Within PET-OMat-S (machine-learned potential), AlGaAsSb in Pm, monoclinic (1/1 superlattice) is found to have an energy of formation of -0.24 eV per atom.
Within rev-vdW-DF2, a two-dimensional (2D) nanosheet of Bi2S3 is found to have an energy of formation of -0.42 eV per atom.
VCrMo2N4 in P-3m1, trigonal (2/2 superlattice) was studied in MACE-MPA-0 (machine-learned potential), where its energy of formation equals -0.56 eV per atom.
In2GaAlSb2As2 in Pmm2 (2 + 2 superlattice) was studied in MS2 (remark: doubtful: it includes the strain energy of another functional's geometry), where its energy of formation equals -0.20 eV per atom.
CoRhNi2Cu2 in Pmm2 (2 + 2 superlattice) was studied in PET-OMat-S (machine-learned potential), where its energy of formation equals 0.09 eV per atom.
Within MACE-MPA-0 (machine-learned potential), YTaSiGe in Pc (2 + 2 superlattice) is found to have an energy of formation of -0.46 eV per atom.
Y4AlGaN6 in P-3m1, trigonal (1/1 superlattice) was studied in PET-OMAD-S (machine-learned potential), where its energy of formation equals -1.38 eV per atom.
CaAl2Si2-type BaCd2As2 was studied in DFT-r2SCAN, where its energy of formation equals -0.80 eV per atom.
Within DFT-PBE, RuRhCo2 in P3m1, trigonal (remark: doubtful: it includes the strain energy of another functional's geometry) is found to have an energy of formation of 0.11 eV per atom.
Within DFT-r2SCAN, Ru2RhNiAl4 in Pmm2, orthorhombic is found to have an energy of formation of -0.88 eV per atom.
V2GaP in P63/mmc, hexagonal was studied in PET-MAD-S 1.6 (machine-learned potential), where its energy of formation equals -0.44 eV per atom.
SrCaH4 in P4/nmm, tetragonal (2/2 superlattice) was studied in DFT-PBEsol, where its energy of formation equals -0.55 eV per atom.